DFT results

HSE06 + transition-state theory with r2SCAN prefactors predicts that a-In-Mg-O (In:Mg = 5:1) containing an H_i defect (independent structural model 3 with 145 atoms) (remark: a learned potential made the glass; the activation energy is too high, to judge by measurements on In-Ga-Zn oxides) has an Arrhenius Ea of defect diffusivity D, charge +1, 100–400 °C of 1.28 eV and a log10 of the frequency factor D0 for diffusion in cm²/s, charge +1, 100–400 °C of -1.3.
HSE06 (relaxed in HSE06) + transition-state theory with r2SCAN prefactors gives hydrogen interstitial defect in amorphous In-W-Zn oxide of metal composition In:W:Zn = 3:1:2 (independent structural model 4 with 155 atoms) (remark: a learned potential made the glass; the activation energy is too high, to judge by measurements on In-Ga-Zn oxides) an Arrhenius Ea of defect diffusivity D, charge +1, 100–400 °C of 1.47 eV and a log10 of the frequency factor D0 for diffusion in cm²/s, charge +1, 100–400 °C of -2.3.
DD-PBE0 + transition-state theory with r2SCAN prefactors gives interstitial H in amorphous In-Sn oxide (In:Sn = 9:1) (153-atom sample no. 1) (remark: a learned potential made the glass; the activation energy is too high, to judge by measurements on In-Ga-Zn oxides) an Arrhenius Ea of defect diffusivity D, charge +1, 100–400 °C of 1.27 eV and a log10 of the frequency factor D0 for diffusion in cm²/s, charge +1, 100–400 °C of -1.0.
HISS + transition-state theory with r2SCAN prefactors predicts that oxygen vacancy in amorphous In2O3 (independent structural model 4 with 180 atoms) (remark: a learned potential made the glass; not checked against measurements) has an Arrhenius Ea of defect diffusivity D, charge +2, 100–400 °C of 1.60 eV and a log10 of the frequency factor D0 for diffusion in cm²/s, charge +2, 100–400 °C of 0.0.